Calculations on an O atom (bonded to 1 In, 1 Ga and 1 Zn at 1.85 to 2.11 Å) in amorphous InGaZnO4 of low density (5.24 g/cm³) (defect-free, quenched sample 2) with HSE06 on r²SCAN geometries (remark: such values missed their lab check; a learned potential made the glass) yield a ¹⁷O C_Q of 6.64 MHz.

Calculations on the reaction O-H* + SiMe3(NHSiMe3) → O-SiMe2(NHSiMe3)* + CH4 (first ligand exchange) on amorphous SiO₂ with 4.1 × 10¹⁴ OH groups/cm² (1.45 nm² cell) with r²SCAN+rVV10 (remark: not checked against measurements; one patch of a glass that a learned potential made) yield a reactant Ead (negative for exothermic adsorption) of -1.20 eV, an overall reaction energy ΔE (isolated reactants → isolated products) of -1.85 eV, a reaction energy at the best site found, after byproduct desorption and relative to the separated reactants of -2.23 eV, an energy change on going from infinitely separated reactants to surface-bound products, before any desorb of -2.11 eV and a desorption energy of the gas-phase product of 0.26 eV.

Calculations on the etch step *RuO3 + *O → RuO4(g) (the Ru is an adatom, and takes O from the terrace) on Ru(0001) + 1.0 O nm⁻² (terrace) (1.01 nm² cell) with transition-state theory on rev-vdW-DF2//r²SCAN+rVV10 (remark: not checked against measurements; a higher saddle may lie on the way; the products lie above the transition state; the saddle may be that of another motion) yield a base-10 logarithm of the rate constant over the barrier, in s⁻¹, at 25 °C of -0.2, a base-10 logarithm of the rate constant over the barrier, in s⁻¹, at 250 °C of 5.5 and a base-10 logarithm of the rate constant over the barrier, in s⁻¹, at 600 °C of 8.6.

With r²SCAN+rVV10, we obtain for partially Cl-substituted Si(110):H (one H per top Si atom, 2.4 H nm⁻² exchanged for Cl) (1.25 nm² cell) a mean net atomic charge (Bader) of added Cl with 1 Si neighbours of -0.77 e and a d(Cl-Si), mean for added Cl bonded to 1 Si of 2.088 Å.

Calculations on gaseous SnH2Et (name: ethyldihydridotin) with binary-encounter-Bethe (BEB) theory on Hartree-Fock orbitals with an ωB97M-V threshold (remark: not checked against measurements) yield a total electron ionization cross section at 8 eV of 0.0496 Å², a total electron ionization cross section at 10 eV of 0.450 Å², a total electron ionization cross section at 12 eV of 1.02 Å², a total electron ionization cross section at 15 eV of 2.36 Å², a total electron ionization cross section at 20 eV of 4.92 Å² and a total electron ionization cross section at 30 eV of 8.26 Å².

Calculations on a stack of SiO2 on Si0.75Ge0.25(110) strained to Si (interface 1) with r2SCAN meta-GGA (remark: one small model of the interface; the same calculation in HSE06 missed its lab check) yield a VBM difference, Si₀.₇₅Ge₀.₂₅ minus amorphous SiO₂ of 3.20 eV and a conduction band offset, EC(a-SiO₂) − EC(Si₀.₇₅Ge₀.₂₅) of 2.61 eV.

Calculations on gaseous SnF2Br2 (name: dibromodifluorotin) with binary-encounter-Bethe (BEB) theory on Hartree-Fock orbitals with an ωB97M-V threshold (remark: not checked against measurements) yield a total electron ionization cross section at 12 eV of 0.0410 Å², a total electron ionization cross section at 15 eV of 1.12 Å², a total electron ionization cross section at 20 eV of 3.64 Å², a total electron ionization cross section at 30 eV of 7.43 Å², a total electron ionization cross section at 50 eV of 10.6 Å² and a total electron ionization cross section at 70 eV of 11.4 Å².

With r2SCAN meta-GGA, we obtain for the O-Si pair (Oᵢ–Si_C) in 4H-silicon carbide in P6₃mc, #186 (4H polytype, charge 0, C1 symmetry, local vibrational mode: the highest of 3 found about its light atoms, an asymmetric Si-O-Si stretch) (remark: the structure changed as it relaxed) a fraction of the mode's kinetic energy localized on the defect's O atom of 0.75, a fraction of the mode's kinetic energy on a Si atom 1.58 Å from the defect's O atom of 0.10, a fraction of the mode's kinetic energy localized on the defect's Si atom of 0.08 and an inclination to the c axis of the motion of the oxygen atom in the defect of 69 degrees.

With r²SCAN-D4//ωB97X-D3(BJ), we obtain for the reactant complex of the gas-phase reaction HfCpCl3 + B(OH)(OSiH3)2 → Hf(OB(OSiH3)2)CpCl2 + HCl (singlet; second reactant: a molecular model of boron's hydroxyl; surface modeled: silica) (remark: not checked against measurements) a H(298 K) − ΣH(free reactants, 298 K) of -31.6 kJ/mol.

Calculations on the reaction [C2H3O2]* + MoCl5 → Cl* + [C2H3O2]MoCl4* at a full inhibitor layer of acetic acid (bound by AcOH → C2H3O2* + ½ H2; 7.2 per nm²) on bare Pt(111) (1.67 nm² cell) with optB88-vdW//r²SCAN+rVV10 (remark: not checked against measurements; a product has no bond to the surface, and might desorb) yield an energy change of reaction from isolated reactants to adsorbed products of -1.35 eV.

Calculations on interstitial Cr in MgAl2O4 spinel in Fd-3m with r²SCAN with HSE06 band edges (remark: a lower state may be missing; an unsure finite-size correction; such peaks were too low in GaN) yield a PL band maximum ħω_max for radiative capture of a VBM hole in charge state +2 of 1.97 eV.

Calculations on a Zn atom (bonded to 4 O; 3.88 Å from the defect) at an O vacancy (charge +2; the missing O was bonded to 1 Ga and 3 Zn; nearest metals Zn at 2.3 Å, Zn at 2.4 Å, Ga at 2.7 Å, Zn at 2.7 Å and Zn at 3.2 Å) in amorphous ternary oxide containing gallium and zinc in a mole ratio of 1 to 5 with r2SCAN meta-GGA (remark: not checked against measurements; a learned potential made the glass; without the cell's charged background, about 0.2 eV higher per unit of positive charge; with the core hole its sign may differ) yield a Zn 1s BE shift (initial state only) vs. mean Zn BE of the defect-free film of -0.01 eV and a ΔEB(Zn 1s, initial state) with respect to the same site in the defect-free cell of -0.01 eV.

Calculations on a wurtzite Al₀.₆₇Sc₀.₃₃N(0001) thin-film capacitor with its top and bottom V(001) electrodes shorted together (8 cation planes thick, ordered alloy with zigzag chains of the rarer cation, bcc V strained to fit the film, single domain) with r²SCAN+rVV10 (remark: not checked against measurements; the electrode is strained by up to 5.4%; an interface reacted) yield a mid-film ε⊥ (vs. bulk clamped to the film's in-plane lattice) of -0.2 %.

With transition-state theory on rev-vdW-DF2//r²SCAN+rVV10, we obtain for the reaction MoO2Cl2 → MoO2Cl* + Cl* at a full inhibitor layer of ethanol (bound by EtOH + OH* → C2H5O* + H2O; 5.9 per nm²) on amorphous HfO2 with 6.7 OH per nm² (1.19 nm² cell, gas at 10 Pa) (remark: not checked against measurements; one patch of a glass that a learned potential made; with estimated vibrations) a log10 of the rate constant from the adsorbed state in s⁻¹ at 400 °C of 2.3.

Calculations on an I atom (bonded to Al of the surface) of reacted TiI4 (split into I3Ti (on Al and O) and I (on Al)) on bare α-Al₂O₃ (0001) substrate (coverage 0.73 per nm²) with r²SCAN+rVV10 (remark: other products may be lower) yield an I–Al bond length to the surface of 2.55 Å and a height relative to the topmost heavy atom of the surface before adsorption of 3.0 Å.

With r2SCAN meta-GGA, we obtain for W impurity in hafnium in P6₃/mmc, #194 (remark: this method missed its lab check on differences between solutes) an equilibrium vacancy-mechanism diffusion activation energy Q, measured from its lowest-energy site of 3.27 eV.

Calculations on an O atom (bonded to 4 In at 2.05 to 2.23 Å) in amorphous In2O3 (defect-free, quenched sample 4) with HSE06 on r²SCAN geometries (remark: such values missed their lab check; a learned potential made the glass; the sign means little, as η is near 1) yield a ¹⁷O C_Q of -2.00 MHz.

With r²SCAN+rVV10//rev-vdW-DF2, we obtain for CH2CH2OH adsorbed on Ir(111) (remark: the same calculation in rev-vdW-DF2 missed its lab check) a ΔEf (vs. CH₄(g), H₂O(g), H₂(g)) of 1.10 eV.

With DFT-LDA, we obtain for Hf₀.₅Zr₀.₅O₂ + 6.25 at.% La (cation basis), orthorhombic Pbca, antipolar, with 1.56% of O sites empty to balance the dopant charge (clamped to the polar phase's (111) plane at +2% biaxial strain, in its own lowest orientation, one quasi-random Hf15Zr15La2O63 cell) (remark: not checked against measurements) a shortest lattice parameter of the pseudocubic cell of 5.043 Å, an intermediate pseudocubic lattice parameter of 5.090 Å and a max(apc, bpc, cpc) of 5.257 Å.

Calculations on the reaction [C4H9S]* + GaCl3 → Cl* + [C4H9S]GaCl2* at a full inhibitor layer of butanethiol (bound by BuSH → C4H9S* + ½ H2; 5.9 per nm²) on clean Mo(110) surface (1.54 nm² cell, gas at 10 Pa) with transition-state theory on r²SCAN+rVV10 (remark: not checked against measurements; from a constrained structure, not a true saddle; the top may be a constrained point on the way into the layer; with estimated vibrations) yield a log10 of the net rate per site in s⁻¹ at 150 °C, for this reaction in the absence of competing ones of -16.6, a log10 of the net rate per site in s⁻¹ at 250 °C, for this reaction in the absence of competing ones of -13.5 and a log10 of the net rate per site in s⁻¹ at 350 °C, for this reaction in the absence of competing ones of -11.3.

Calculations on the dissociative (e,2e) reaction of gas-phase ZrOI leading to neutral ZrO and the I⁺ ion with CCSD(T)//ωB97X-D3(BJ) (remark: not checked against measurements; some of this molecule's thresholds have a large triples correction; includes a large, rough spin-orbit shift; a ground state's spin is unsure) yield a 0 K thermochemical threshold energy of 13.52 eV.

Calculations on the oxidative addition Ir(CH₂CHCH₂)(CO)₃(g) + SiH₂Cl₂(g) → Ir(CH₂CHCH₂)(SiH₂Cl)Cl(CO)₃(g) with ωB97X-D3(BJ) yield a product Si-Cl distance for the bond that was broken of 3.00 Å, a MBO(Si···Cl) for the cleaved bond in the product of 0.13, a newly formed Ir–Si bond distance in the product of 2.38 Å, a MBO(Ir–Si) for the new bond in the product of 0.73, a newly formed Ir–Cl bond distance in the product of 2.38 Å and a MBO(Ir–Cl) for the new bond in the product of 0.71.

Calculations on the reaction PH3* → PH2* + H* on Ru/Si-terminated CsCl-type RuSi(110) with optB88-vdW//rev-vdW-DF2 (remark: the same calculation in rev-vdW-DF2 missed its lab check; the saddle is mainly another motion than the bond's breaking) yield an activation barrier relative to the adsorbed reactant of 0.34 eV and an energy of the activated complex relative to the reactant in the gas phase of -1.07 eV.

Calculations on the gas-phase dissociative electron attachment e⁻ + SnHMe2 → SnHMe⁻ + CH3 with CCSD(T)//ωB97X-D3(BJ) (remark: not checked against measurements) yield a 0 K thermochemical threshold energy of 0.73 eV.